First-principles data

HSE gives Bi2GeTe4 (space group R-3m) a calculated least direct gap of 1.03 eV. When it is measured, the band gap is 0.2 eV (0 K).
r²SCAN gives LiAlGe (space group F-43m) a calculated least direct gap of 1.89 eV.
HSE predicts that orthorhombic Sr₃P₄ (space group Fdd2, no. 43) has a calculated least direct gap of 1.69 eV.
HSE gives monoclinic LiNd₂RuO₆ (space group P2₁/c, no. 14) (remark: 4f levels left out) a calculated least direct gap of 2.66 eV and a calculated band gap with spin-orbit coupling of 2.55 eV.
HSE gives tetragonal YBi(PO₄)₂ (space group I4̄m2, no. 119) a calculated least direct gap of 6.24 eV.
HSE gives tetragonal CuPN₂ (space group I4̄2d, no. 122) a calculated least direct gap of 3.72 eV, a density of 5.30 g/cm³ and an energy above competing phases of -13 meV/atom.
HSE gives tetragonal Hg₂Cd₂ZnTe₅ (space group I4̄m2, no. 119) a calculated least direct gap of 0.88 eV.
HSE predicts that orthorhombic Rb₂AlH₅ (space group Pnma, no. 62) has a calculated least direct gap of 4.28 eV.